Computed values

[r2SCAN+U] monoclinic Sr2CaCu6(BO3)6 (C2): largest site-resolved magnetic moment = 0.68 μ_B, saturation magnetisation μ_0M_s = 0.00 T, magnetic energy difference ΔE = E_other − E_FM (lowest-energy other order) = -10 meV per magnetic atom